DFT results

DFT-PBEsol gives F segregant at the Σ11 (113)[1-10] STGB in fcc Ir (one solute atom per 0.86 nm²) (remark: the same calculation in r2SCAN missed its lab check) a segregation energy from a substitutional site in bulk Ir (negative if bound) (most stable site) of -1.09 eV.